First-principles data

Q: What does r²SCAN give for MnFeGa (P63/mmc)?
A: The epitaxial strain on Si(001) (best simple match) is 12.6 %.